{"formula": "HBr/4H-SiC(11-20) at 7.5 HBr nm⁻², from the clean surface", "case": "reaction HBr(g) → HBr(surface, split or whole), lateral cell area of 1.07 nm²", "xc": "rev-vdW-DF2//r2SCAN+rVV10", "remark": "r2SCAN+rVV10 missed its lab check on metals", "mean reaction energy between zero coverage and this coverage [eV]": -3.12, "coverage-averaged reaction energy, 3.7 nm⁻² → this coverage [eV]": -2.89}
{"formula": "bare 2×2-reconstructed Si(111) containing adatoms and rest atoms, following chlorine adsorption to 5.2 × 10¹⁴ cm⁻²", "case": "reaction HCl(g) → Cl(surface) + 1/2 H2(g), lateral cell area of 1.53 nm²", "xc": "HSE06//r2SCAN+rVV10", "remark": "r2SCAN+rVV10 missed its lab check on metals; a rebuilt layer, which a real surface needn't reach", "mean reaction energy between zero coverage and this coverage [eV]": -1.61}
{"formula": "α-quartz SiO2(10-10) with 7.6 vicinal silanols per nm², after replacing 5.3 OH per nm² by Cl", "case": "reaction OH(surface) + HCl(g) → Cl(surface) + H2O(g), lateral cell area of 1.31 nm²", "xc": "r2SCAN+rVV10", "remark": "not checked against measurements", "mean reaction energy between zero coverage and this coverage [eV]": 0.43, "coverage-averaged reaction energy, 2.3 nm⁻² → this coverage [eV]": 0.40}
{"formula": "Ge(100)-(2×1):H (one H on each dimer atom) after adsorbing 2.3 HF per nm²", "case": "reaction HF(g) → HF(surface, split or whole), lateral cell area of 1.28 nm²", "xc": "RPBE//r2SCAN+rVV10", "remark": "r2SCAN+rVV10 missed its lab check on metals; a rebuilt layer, which a real surface needn't reach", "mean reaction energy between zero coverage and this coverage [eV]": -0.10, "coverage-averaged reaction energy, 1.6 nm⁻² → this coverage [eV]": -0.04}
{"formula": "F-covered Ir(100) at a coverage of 3.4 F atoms/nm², starting from the clean surface", "case": "reaction F(g) → F(surface), lateral cell area of 1.18 nm²", "xc": "r2SCAN+rVV10", "remark": "this method missed its lab check", "mean reaction energy between zero coverage and this coverage [eV]": -3.93}
{"formula": "hydroxylated monoclinic ZrO2(001), with 7.5 bridging OH per nm², after adsorbing 5.6 HCl per nm²", "case": "reaction HCl(g) → HCl(surface, split or whole), 1.07 nm² cell", "xc": "rev-vdW-DF2//r2SCAN+rVV10", "remark": "not checked against measurements; a rebuilt layer, which a real surface needn't reach", "mean reaction energy between zero coverage and this coverage [eV]": -1.05, "coverage-averaged reaction energy, 3.7 nm⁻² → this coverage [eV]": -0.60}
{"formula": "HF/α-Al2O3(1-102) adsorption system (0.8 molecules nm⁻², initially clean surface)", "case": "reaction HF(g) → HF(surface, split or whole), lateral cell area of 1.22 nm²", "xc": "HSE06//r2SCAN+rVV10", "remark": "not checked against measurements", "mean reaction energy between zero coverage and this coverage [eV]": -1.98}
{"formula": "diamond(100)-(2×1), with one H on each dimer atom, after replacing 1.0 H per nm² by F", "case": "reaction H(surface) + 1/2 F2(g) → F(surface) + 1/2 H2(g), lateral cell area of 1.01 nm²", "xc": "HSE06//r2SCAN+rVV10", "remark": "r2SCAN+rVV10 missed its lab check on metals", "mean reaction energy between zero coverage and this coverage [eV]": -2.07}
{"formula": "initially bare Ru(10-10), after adsorbing 4.4 Br per nm²", "case": "reaction HBr(g) → Br(surface) + 1/2 H2(g), 0.92 nm² cell", "xc": "r2SCAN+rVV10", "remark": "this method missed its lab check; r2SCAN+rVV10's magnetism here may be an artefact", "mean reaction energy between zero coverage and this coverage [eV]": -2.23}
{"formula": "SrO-terminated tetragonal SrTiO3(001), hydroxylated and reconstructed, with bridging OH (two Sr each) and lattice OH, and Cl in place of 1.7 OH per nm²", "case": "reaction OH(surface) + 1/2 Cl2(g) → Cl(surface) + 1/2 O2(g) + 1/2 H2(g), lateral cell area of 1.21 nm²", "xc": "rev-vdW-DF2//r2SCAN+rVV10", "remark": "not checked against measurements", "mean reaction energy between zero coverage and this coverage [eV]": 0.58}
{"formula": "rearranged form of fluorinated hexagonal La2O3(0001), with F, after replacing 0.8 O per nm² by 2 F each", "case": "reaction O(surface) + F2(g) → 2 F(surface) + 1/2 O2(g), 1.20 nm² cell", "xc": "RPBE//r2SCAN+rVV10", "remark": "not checked against measurements", "mean reaction energy between zero coverage and this coverage [eV]": -4.12}
{"formula": "TiO2(001) (anatase, initially bare) after HBr adsorption to a surface coverage of 5.5 per square nanometer", "case": "reaction HBr(g) → HBr(surface, split or whole), lateral cell area of 1.28 nm²", "xc": "RPBE//r2SCAN+rVV10", "remark": "not checked against measurements; a rebuilt layer, which a real surface needn't reach; the starting surface has a lower form", "mean reaction energy between zero coverage and this coverage [eV]": -0.72, "coverage-averaged reaction energy, 3.1 nm⁻² → this coverage [eV]": -0.03}
{"formula": "rearranged bare C54-TiSi2(001) carrying 0.6 adsorbed F per nm²", "case": "reaction HF(g) → F(surface) + 1/2 H2(g), lateral cell area of 1.57 nm²", "xc": "RPBE//r2SCAN+rVV10", "remark": "not checked against measurements; a rebuilt layer, which a real surface needn't reach", "mean reaction energy between zero coverage and this coverage [eV]": -1.24}
{"formula": "GaN (0001) face bearing H2O on one in four first-layer Ga atoms and OH on all the others, once it has adsorbed 5.7 HF/nm²", "case": "reaction HF(g) → HF(surface, split or whole), lateral cell area of 1.05 nm²", "xc": "HSE06//r2SCAN+rVV10", "remark": "not checked against measurements; a rebuilt layer, which a real surface needn't reach; the polar slab has an unscreened field; the starting surface has a lower form", "mean reaction energy between zero coverage and this coverage [eV]": -1.15, "coverage-averaged reaction energy, 3.8 nm⁻² → this coverage [eV]": -0.68}
{"formula": "Si0.5Ge0.5(100)-(2×1), each dimer atom carrying one H, after 3.3 HCl per nm² have adsorbed", "case": "reaction HCl(g) → HCl(surface, split or whole), lateral cell area of 1.23 nm²", "xc": "(RPA+rSE)@PBEsol//r2SCAN+rVV10", "remark": "r2SCAN+rVV10 missed its lab check on metals; a rebuilt layer, which a real surface needn't reach; one random arrangement of the alloy", "mean reaction energy between zero coverage and this coverage [eV]": -0.95}
{"formula": "initially bare rutile SnO2(110), after replacing 7.0 O per nm² by 2 F each", "case": "reaction O(surface) + 2 HF(g) → 2 F(surface) + H2O(g), 1.29 nm² cell", "xc": "rev-vdW-DF2//r2SCAN+rVV10", "remark": "not checked against measurements; a rebuilt layer, which a real surface needn't reach; sensitive to the slab's thickness", "mean reaction energy between zero coverage and this coverage [eV]": -1.07, "coverage-averaged reaction energy, 4.7 nm⁻² → this coverage [eV]": -0.26}
{"formula": "Br-covered GaAs(110) at a coverage of 5.9 Br atoms/nm², starting from the clean surface", "case": "reaction HBr(g) → Br(surface) + 1/2 H2(g), lateral cell area of 1.35 nm²", "xc": "rev-vdW-DF2//r2SCAN+rVV10", "remark": "r2SCAN+rVV10 missed its lab check on metals; a rebuilt layer, which a real surface needn't reach", "mean reaction energy between zero coverage and this coverage [eV]": -1.12}
{"formula": "initially bare Mo(100), after adsorbing 20.2 H per nm²", "case": "reaction 1/2 H2(g) → H(surface), 0.79 nm² cell", "xc": "rev-vdW-DF2//r2SCAN+rVV10", "remark": "r2SCAN+rVV10 missed its lab check; r2SCAN+rVV10's magnetism here may be an artefact", "mean reaction energy between zero coverage and this coverage [eV]": -0.62, "coverage-averaged reaction energy, 15.2 nm⁻² → this coverage [eV]": -0.62}
{"formula": "I-covered ZrN(100) at a coverage of 9.5 I atoms/nm², starting from the clean surface", "case": "reaction 1/2 I2(g) → I(surface), lateral cell area of 0.84 nm²", "xc": "RPBE//r2SCAN+rVV10", "remark": "not checked against measurements", "mean reaction energy between zero coverage and this coverage [eV]": -0.66, "coverage-averaged reaction energy, 7.2 nm⁻² → this coverage [eV]": 1.01}
{"formula": "W(110), with half a layer of O in threefold hollows (2×1), after adsorbing 3.5 Cl per nm²", "case": "reaction HCl(g) → Cl(surface) + 1/2 H2(g), 1.13 nm² cell", "xc": "r2SCAN+rVV10", "remark": "this method missed its lab check", "mean reaction energy between zero coverage and this coverage [eV]": -1.69}
{"formula": "Cl-covered Au(111) at a coverage of 1.1 Cl atoms/nm², starting from the clean surface", "case": "reaction HCl(g) → Cl(surface) + 1/2 H2(g), lateral cell area of 0.87 nm²", "xc": "RPBE//r2SCAN+rVV10", "remark": "r2SCAN+rVV10 missed its lab check", "mean reaction energy between zero coverage and this coverage [eV]": 0.36}
{"formula": "F-covered HfN(100) at a coverage of 7.4 F atoms/nm², starting from the clean surface", "case": "reaction F(g) → F(surface), lateral cell area of 0.81 nm²", "xc": "rev-vdW-DF2//r2SCAN+rVV10", "remark": "not checked against measurements; r2SCAN+rVV10's magnetism here may be an artefact", "mean reaction energy between zero coverage and this coverage [eV]": -6.13}
{"formula": "S-covered Cu(100) at a coverage of 3.9 S atoms/nm², starting from the clean surface", "case": "reaction S(g) → S(surface), lateral cell area of 1.01 nm²", "xc": "rev-vdW-DF2//r2SCAN+rVV10", "remark": "r2SCAN+rVV10 missed its lab check", "mean reaction energy between zero coverage and this coverage [eV]": -5.00}
{"formula": "initially bare Nb(110), after adsorbing 3.3 S per nm²", "case": "reaction H2S(g) → S(surface) + H2(g), 0.92 nm² cell", "xc": "r2SCAN+rVV10", "remark": "this method missed its lab check", "mean reaction energy between zero coverage and this coverage [eV]": -3.62}